Computed values

## diamond-cubic germanium in No. 227, substitutional Pd (Pd_Ge), 1 in 54
r2SCAN meta-GGA results
a-axis lattice constant: 5.674 angstrom
doped-site bond distance d_avg, averaged over the 4 nearest neighbours: 2.419 angstrom
volume change per atom: 0.010 %

## La2PdCu3Sn4 in C222, Ga substituting for Sn (site 2 of 3), 1 in 12
r2SCAN meta-GGA results
a-axis lattice constant: 6.369 angstrom
unit-cell parameter b: 6.398 angstrom
unit-cell parameter c: 10.57 angstrom
doped-site bond distance d_avg, averaged over the 4 nearest neighbours: 2.530 angstrom
volume change per atom: -1.300 %

## chalcopyrite zinc tin arsenide, vanadium dopant on a Zn site, 1 in 8
r2SCAN meta-GGA results
a-axis lattice constant: 5.889 angstrom
unit-cell parameter c: 11.76 angstrom
doped-site bond distance d_avg, averaged over the 4 nearest neighbours: 2.477 angstrom
volume change per atom: 0.748 %

## Cu₂ZrTe₃ in No. 12, Br dopant on a Te site (Br_Te) (next to 2 Cu and 2 Zr), 1 in 12
r2SCAN meta-GGA results
a-axis lattice constant: 20.49 angstrom
unit-cell parameter b: 4.075 angstrom
unit-cell parameter c: 7.374 angstrom
doped-site bond distance d_avg, averaged over the 4 nearest neighbours: 2.779 angstrom
volume change per atom: -0.167 %

## GeSiC₃ in No. 166, P dopant on a Si site (P_Si), 1 in 8
r2SCAN meta-GGA results
a-axis lattice constant: 3.054 angstrom
unit-cell parameter c: 38.07 angstrom
doped-site bond distance d_avg, averaged over the 3 nearest neighbours: 1.839 angstrom
volume change per atom: -0.626 %

## MgPb₅S₂Se₄ in No. 2, In dopant on a Pb site (In_Pb) (next to 6 Se), 1 in 20
DFT (PBEsol) results
a-axis lattice constant: 4.191 angstrom
unit-cell parameter b: 8.421 angstrom
unit-cell parameter c: 9.417 angstrom
doped-site bond distance d_avg, averaged over the 6 nearest neighbours: 2.995 angstrom
volume change per atom: -0.533 %

## La₃Au₂Ag₃ in No. 157
r2SCAN meta-GGA results
a-axis lattice constant: 7.594 angstrom
unit-cell parameter c: 4.090 angstrom

## ordered GaAs₀.₆Sb₀.₄ in No. 119
r2SCAN meta-GGA results
a-axis lattice constant: 4.146 angstrom
unit-cell parameter c: 29.22 angstrom